{"compound": "bare bixbyite Y2O3(111)", "system": "surface O atom (bonded to 3 Y, and to Mo of the adsorbate; 0.1 Å above the adsorbate-free surface's top heavy atom) beside intact adsorbed MoO2Cl2, coverage 0.52 per nm²", "method": "r2SCAN+rVV10", "remark": "partly dissociated, with a bond stretched by over 18%; at best metastable, as a reacted form is lower", "smallest bonded O–Y distance [Å]": 2.51, "distance from O to its farthest bonded Y neighbor [Å]": 2.55, "distance from surface O to the bonded Mo atom of the adsorbate [Å]": 1.84}